Task: estimate the r2SCAN result for magnesium incorporated on the titanium sublattice in Co3Ru3WTi in P-4m2, tetragonal (substituted fraction x = 1/4).
Answer: substitution energy 2.19 eV

Q: What does LDA give for indium titanate in Cmcm, orthorhombic?
A: The calculated width of the largest electronic gap close to E_F is 2.575 eV and the calculated energy separation between the highest filled and lowest empty states is 2.575 eV.